B2 NiSi by GGA-PBEsol → ΔHf -0.39 eV per atom [experiment: NiSi (Pnma): formation enthalpy -0.464 eV/atom (298 K)]
ordered W0.5Mo0.5O3 (space group P4/n) by TPSS (remark: doubtful: it includes the strain energy of another functional's geometry) → ΔHf -1.96 eV per atom
Zr2SSeTe2 (space group P3m1) by PBE+D3(BJ) → ΔHf -1.06 eV per atom
Ga2TeSe (space group P-6m2) by rSCAN (remark: doubtful: it includes the strain energy of another functional's geometry) → ΔHf -0.54 eV per atom
GaBPSb (space group Pmm2) by PET-OMAD-S (machine-learned potential) (remark: doubtful: it relaxed to a cell whose proportions differ from the given one's by over 8%) → ΔHf 0.08 eV per atom
ErCoAgB2 (space group I-4m2) by r²SCAN (remark: doubtful: it includes the strain energy of another functional's geometry) → ΔHf 0.00 eV per atom
Sb3AgSn (space group Cm) by PET-OMat-S (machine-learned potential) → ΔHf 0.18 eV per atom
Cd4Cr2O7 (space group P6_3/mmc) by PBE+U → ΔHf -1.58 eV per atom
Hf4NbC5 (space group I4/mmm) by GGA-PBEsol → ΔHf -0.96 eV per atom
Sr2LuV3O8 (space group P4mm) by PBE+U → ΔHf -2.95 eV per atom
Ga4ISe2S (space group Cm) by GGA-PBE → ΔHf -0.33 eV per atom
ordered Si0.5Sn0.5 (space group P-3m1) by GGA-PBE → ΔHf 0.25 eV per atom